{"compound": "BaGd2Te4", "space_group": "No. 62", "system": "temp. 600 K", "method": "r2SCAN+rVV10", "median group velocity vg of the heat carriers in the most thermally resistive direction [km s⁻¹]": 0.98, "median relaxation time τ of the heat carriers in the most thermally resistive direction [ps]": 8.3}
{"compound": "AuP", "space_group": "Imma", "system": "at 300 K", "method": "r²SCAN", "median phonon group velocity (heat-carrying modes, κ_max direction) [km s⁻¹]": 1.7, "κ-weighted median phonon lifetime for transport along the most conductive direction [ps]": 46}
{"compound": "Dy(OH)2Cl", "space_group": "No. 11", "system": "temp. 300 K", "method": "r2SCAN+rVV10", "median phonon group velocity (heat-carrying modes, κ_max direction) [km s⁻¹]": 2.0, "κ-weighted median phonon lifetime for transport along the most conductive direction [ps]": 6.9}
{"compound": "brannerite-type CdV2O6", "space_group": "C2/m", "system": "at 600 K", "method": "r²SCAN", "median phonon group velocity (heat-carrying modes, κ_max direction) [km s⁻¹]": 2.6, "κ-weighted median phonon lifetime for transport along the most conductive direction [ps]": 0.52}